Ca₂Hf₂S₃O₃ (space group Fmm2, orthorhombic) | PET-OMat-S (machine-learned potential) | lowest optical phonon at the zone centre (negative if imaginary) -91.25 cm⁻¹
Ta₄VMn₅ intermetallic (space group P4/mmm, tetragonal) | PET-OMat-S (machine-learned potential) | lowest optical phonon at the zone centre (negative if imaginary) 50.02 cm⁻¹
ZnAlSbSe (space group R3m, rhombohedral) | optPBE-vdW | lowest optical phonon at the zone centre (negative if imaginary) 48.58 cm⁻¹
CuCdHgGaSe4 (space group I-4) | PET-OMAD-S (machine-learned potential) | lowest optical phonon at the zone centre (negative if imaginary) 37.52 cm⁻¹
ScPtNiGa intermetallic (space group P6₃mc, hexagonal) | PET-OMat-S (machine-learned potential) | lowest optical phonon at the zone centre (negative if imaginary) 65.01 cm⁻¹
PbSiTeO₆ (space group P6̄c2, hexagonal) | MACE-MPA-0 (machine-learned potential) | lowest optical phonon at the zone centre (negative if imaginary) 55.30 cm⁻¹
C₂₈H₁₆S₂ (space group P2₁/c, monoclinic), external pressure of 4.5 GPa | HSE06+D3(BJ) | lowest optical phonon at the zone centre (negative if imaginary) 32.59 cm⁻¹
AuIn₃P₂Te₂ (space group P4̄m2, tetragonal) | r²SCAN | lowest optical phonon at the zone centre (negative if imaginary) 13.10 cm⁻¹
C₂Cl₁₆Si₆ (space group P1̄, triclinic) | PET-MAD-S 1.6+D3(BJ) (machine-learned potential) | lowest optical phonon at the zone centre (negative if imaginary) 30.97 cm⁻¹
AgHgPS₂O₂ (space group C2, monoclinic) | MACE-MPA-0 (machine-learned potential) | lowest optical phonon at the zone centre (negative if imaginary) 37.07 cm⁻¹
Ca2MgS3 (space group P-3m1) | MACE-MPA-0 (machine-learned potential) | lowest optical phonon at the zone centre (negative if imaginary) 119.2 cm⁻¹
InSc3O6 (space group Cm) | SevenNet-0 (machine-learned potential) | lowest optical phonon at the zone centre (negative if imaginary) 64.69 cm⁻¹